Q: What does PBEsol ΔSCF on r2SCAN+rVV10 geometries give for a surface Ga atom (bonded to 5 O; 1.7 Å below the adsorbate-free surface's top heavy atom) beside reacted SiHMe3 (split into C3H9Si (on O) and H (on Ga)) on clean β-Ga2O3(010) surface (adsorbed at an areal density of 0.73/nm²) (remark: its lab check passed, but had no case like this; the surface is metastable, as it has a lower form; other products may be lower)?
A: The ΔE_B(Ga 2p3/2) relative to the substrate line is 0.06 eV.

Q: What does HSE06 ΔSCF on r2SCAN+rVV10 geometries give for a surface Ga atom (bonded to 3 N, and to S of the adsorbate; 1.8 Å below the adsorbate-free surface's top heavy atom) beside the adsorbed product of the step NH2* + H2S → SH* + NH3 on GaN(10-10) slab with each top Ga terminated by a single NH2 and each top N by a single H (adsorbed at an areal density of 1.01/nm²) (remark: its lab check passed, but had no case like this; the product may have lower forms)?
A: The ΔE_B(Ga 2p3/2) relative to the substrate line is 0.29 eV.

Task: estimate the r2SCAN ΔSCF on r2SCAN+rVV10 geometries result for a surface Ga atom (bonded to 4 O; 1.7 Å below the adsorbate-free surface's top heavy atom) beside the adsorbed product of the step O-In(acac)2* + H2O → O-In(OH)(acac)* + Hacac (earlier: In(acac)3 binds at O-H and loses acac as Hacac) on amorphous InGaZnO4 bearing 6.9 OH groups per square nanometer (adsorbed at an areal density of 0.86/nm²) (remark: its lab check passed, but had no case like this; one small patch, and a learned potential made the glass; the surface is metastable, as it has a lower form; the product may have lower forms).
Answer: ΔE_B(Ga 2p3/2) relative to the substrate line -0.17 eV, initial-state term of ΔE_B(Ga 2p3/2) relative to the substrate line -0.44 eV and ΔBE_final(Ga 2p3/2) vs. substrate peak 0.27 eV